rhombohedral NaCdF<sub>3</sub> [R3c], +2% uniaxial strain along [11-20] / LAK / onset of strong absorption (10 per μm) 5.505 eV / reflectance at 589 nm 3.381 % / refractive index at 589 nm 1.451 / extinction coefficient at 589 nm 0.000 / refractive index at 193 nm 1.596 / extinction coefficient at 193 nm 0.269
tetragonal Pt<sub>6</sub>AgAu [P4/mmm], +3% biaxial strain in the (001) plane / r2SCAN / lattice constant a 4.106 Å / lattice constant c 7.592 Å / density 19.14 g/cm³ / mean distance to the nearest neighbour 2.793 Å / shortest distance from Pt to its first shell of neighbours 2.789 Å / longest distance from Pt to its first shell of neighbours 2.903 Å
orthorhombic C<sub>3</sub>Si [Pmma], +4.5% biaxial strain in the (001) plane / GFN1-xTB (tight binding) / calculated band gap 1.75 eV
ScHfRuIn [P4mm] / PET-MAD-S 1.6 (machine-learned potential) (remark: doubtful: it relaxed to a cell whose proportions differ from the given one's by over 8%) / bulk modulus 92 GPa
orthorhombic GaSc<sub>2</sub>N<sub>3</sub> [Amm2] / r2SCAN / density 4.399 g/cm³ / mean distance to the nearest neighbour 2.060 Å / lattice constant a 4.500 Å / lattice constant b 3.587 Å / lattice constant c 18.86 Å / mean distance from the Sc site to its first shell of neighbours 2.123 Å
orthorhombic Y<sub>4</sub>GeBiSe<sub>2</sub> [Imma] / PBEsol / volume 25.4 Å³/atom
SrYAuS3 [C2/m] / MACE-MPA-0+D3(BJ) (machine-learned potential) / shear modulus (Hill average) 31.37 GPa / Young's modulus (Hill average) 80.89 GPa / energy relative to the P21/m structure 13.46 meV/atom / Poisson's ratio (Hill average) 0.289 / longitudinal speed of sound in a polycrystal 4.263 km/s / transverse speed of sound in a polycrystal 2.321 km/s
tetragonal Cr<sub>2</sub>Mn<sub>3</sub>Al [P4/mmm] / MS2 / calculated band gap 0.00 eV